{"formula": "V2Rh6Ir", "sg": "#12", "xc": "DFT (r2SCAN)", "average Bader volume per V atom [Å3]": 9.1, "average Bader volume per Rh atom [Å3]": 14.7, "average Bader volume per Ir atom [Å3]": 16.1}
{"formula": "CoRh4ZnGa2", "sg": "#123", "xc": "DFT (r2SCAN)", "average Bader volume per Co atom [Å3]": 10.2, "average Bader volume per Rh atom [Å3]": 16.0, "average Bader volume per Zn atom [Å3]": 10.2, "average Bader volume per Ga atom [Å3]": 10.9}
{"formula": "Ca2HfO4", "sg": "#55", "xc": "DFT (r2SCAN)", "average Bader volume per Ca atom [Å3]": 11.7, "average Bader volume per Hf atom [Å3]": 10.1, "average Bader volume per O atom [Å3]": 14.6}
{"formula": "MgTaPd4", "sg": "C2/m", "xc": "DFT (r2SCAN)", "average Bader volume per Mg atom [Å3]": 5.5, "average Bader volume per Ta atom [Å3]": 13.6, "average Bader volume per Pd atom [Å3]": 18.5}
{"formula": "BaMgCdCl6", "sg": "#163", "xc": "r2SCAN+rVV10", "average Bader volume per Ba atom [Å3]": 28.1, "average Bader volume per Mg atom [Å3]": 5.5, "average Bader volume per Cd atom [Å3]": 15.7, "average Bader volume per Cl atom [Å3]": 33.1}
{"formula": "Na2YCl5", "sg": "Cmcm", "xc": "r2SCAN+rVV10", "average Bader volume per Na atom [Å3]": 9.5, "average Bader volume per Y atom [Å3]": 14.2, "average Bader volume per Cl atom [Å3]": 36.0}
{"formula": "RbAgHgCl4", "sg": "P21/m", "xc": "r2SCAN+rVV10", "average Bader volume per Rb atom [Å3]": 27.7, "average Bader volume per Ag atom [Å3]": 19.9, "average Bader volume per Hg atom [Å3]": 22.9, "average Bader volume per Cl atom [Å3]": 30.7}
{"formula": "V2O3F2", "sg": "P-1", "xc": "r2SCAN+U", "average Bader volume per V atom [Å3]": 7.0, "average Bader volume per O atom [Å3]": 12.1, "average Bader volume per F atom [Å3]": 12.3}